First-principles data

An O vacancy with 2 La in place of Zr and Hf beside it (charge 0; 0.8 Å into the orthorhombic Hf0.5Zr0.5O2 from the interface; nearest its centre are La at 1.6 Å, O at 1.7 Å and La at 1.9 Å) in a stack of o-Hf0.5Zr0.5O2(100) on a-SiO2 was studied in PBEsol on HSE06 geometries (remark: atoms' shifts narrowly missed their lab check; one small model of the interface; the alloy is an ordered stand-in), where its defect-induced O 1s BE shift without final-state effects (one atom 3.8 Å from the defect center, lower signed value of the 2 site types there) equals -0.26 eV, its initial-state contribution to the defect-induced O 1s binding-energy shift ΔE_B of an individual atom 3.8 Å from the defect center (algebraically higher of 2 distinct shifts at that distance) equals 0.26 eV, its defect-induced initial-state Si 2p CLS of a single atom at 3.9 Å from the centre of the defect equals -0.11 eV, its defect-induced initial-state O 1s CLS of a single atom at 4.0 Å from the centre of the defect equals 0.08 eV, its defect-induced initial-state O 1s CLS of a single atom at 4.1 Å from the centre of the defect equals -0.16 eV and its defect-induced initial-state O 1s CLS of a single atom at 4.3 Å from the centre of the defect equals -0.38 eV.
Within PBEsol on HSE06 geometries, an In vacancy with added 3 H (charge 0; 3.4 Å into the amorphous In2O3 from the interface; nearest its centre are H at 0.6 Å, O at 1.4 Å and H at 1.8 Å) in a stack of all-amorphous HfO2-on-In2O3 stack (remark: atoms' shifts narrowly missed their lab check; one small model of the interface; includes a wider rearrangement of the stack) is found to have a defect-induced initial-state O 1s CLS of a single atom at 1.4 Å from the centre of the defect of 0.69 eV, a defect-induced initial-state O 1s CLS of a single atom at 2.0 Å from the centre of the defect of -0.18 eV, a defect-induced O 1s BE shift without final-state effects (one atom 2.3 Å from the defect center, lower signed value of the 2 site types there) of -0.03 eV, an initial-state contribution to the defect-induced O 1s binding-energy shift ΔE_B of an individual atom 2.3 Å from the defect center (algebraically higher of 2 distinct shifts at that distance) of 0.80 eV, a defect-induced initial-state O 1s CLS of a single atom at 2.7 Å from the centre of the defect of 0.87 eV and a defect-induced initial-state In 3d CLS of a single atom at 2.8 Å from the centre of the defect of 0.01 eV.
Within PBEsol on HSE06 geometries, an O vacancy (charge -1; spin moment 1 μB; 0.6 Å into the amorphous SiO2 from the interface; nearest its centre are Si at 1.4 Å, Hf at 1.9 Å and O at 2.1 Å) in a stack of m-HfO2(001)/a-SiO2 heterostructure (remark: atoms' shifts narrowly missed their lab check; one small model of the interface) is found to have a defect-induced O 1s BE shift without final-state effects (one atom 2.9 Å from the defect center, lower signed value of the 2 site types there) of -0.34 eV, an initial-state contribution to the defect-induced O 1s binding-energy shift ΔE_B of an individual atom 2.9 Å from the defect center (algebraically higher of 2 distinct shifts at that distance) of 0.97 eV, a defect-induced initial-state Si 2p CLS of a single atom at 3.2 Å from the centre of the defect of 0.22 eV, a defect-induced initial-state Si 2p CLS of a single atom at 3.3 Å from the centre of the defect of -0.27 eV, a defect-induced initial-state O 1s CLS of a single atom at 3.7 Å from the centre of the defect of -0.05 eV and a defect-induced initial-state Hf 4f CLS of a single atom at 3.7 Å from the centre of the defect of -0.40 eV.
An O vacancy (charge 0; 3.1 Å into the β-Ga2O3 from the interface; nearest its centre are Ga at 1.5 Å, Ga at 2.0 Å and Ga at 2.1 Å) in a stack of a-Al2O3/β-Ga2O3(-201) was studied in PBEsol on HSE06 geometries (remark: atoms' shifts narrowly missed their lab check; one small model of the interface; the glass has partly ordered), where its initial-state contribution to the defect-induced O 1s binding-energy shift ΔE_B of an individual atom 2.9 Å from the defect center (algebraically higher of 2 distinct shifts at that distance) equals 0.25 eV, its defect-induced O 1s BE shift without final-state effects (one atom 3.0 Å from the defect center, lower signed value of the 2 site types there) equals -0.24 eV, its change in O 1s binding energy on introducing the defect (initial-state model, 2-atom average for the higher-valued of 2 kinds of site 3.0 Å from the defect centre) equals 0.10 eV, its defect-induced O 1s BE shift without final-state effects (one atom 3.3 Å from the defect center, lower signed value of the 2 site types there) equals -0.38 eV, its change in O 1s binding energy on introducing the defect (initial-state model, 2-atom average for the higher-valued of 2 kinds of site 3.3 Å from the defect centre) equals -0.04 eV and its defect-induced Ga 2p BE shift without final-state effects (one atom 3.4 Å from the defect center, lower signed value of the 2 site types there) equals 0.04 eV.
An O vacancy with added 2 F (charge 0; 5.3 Å into the amorphous SiO2 from the interface; nearest its centre are O at 1.4 Å, Si at 1.9 Å and O at 2.0 Å) in a stack of SiO2 on InGaZnO4 (both amorphous, model 2) was studied in PBEsol on HSE06 geometries (remark: atoms' shifts narrowly missed their lab check; one small model of the interface), where its defect-induced initial-state O 1s CLS of a single atom at 4.4 Å from the centre of the defect equals 0.08 eV, its defect-induced initial-state O 1s CLS of a single atom at 4.7 Å from the centre of the defect equals 0.11 eV, its defect-induced initial-state Si 2p CLS of a single atom at 5.1 Å from the centre of the defect equals 0.13 eV, its defect-induced initial-state O 1s CLS of a single atom at 5.6 Å from the centre of the defect equals -0.25 eV, its defect-induced initial-state O 1s CLS of a single atom at 5.9 Å from the centre of the defect equals 0.05 eV and its defect-induced initial-state O 1s CLS of a single atom at 6.0 Å from the centre of the defect equals 0.04 eV.